Calculated properties

| compound | symmetry | method | calculated widest DOS gap near the Fermi level EF [eV] | calculated HOMO-LUMO gap [eV] |
|---|---|---|---|---|
| Zn2HgCdS4 | P3m1 | HSEsol | 1.671 | 1.671 |